First-principles data

DFT (r2SCAN) gives monoclinic KLiCuF6 (potassium lithium copper fluoride) [C2/m] a ΔE (lowest non-altermagnetic order minus lowest altermagnetic order) of -1.4 meV per magnetic atom.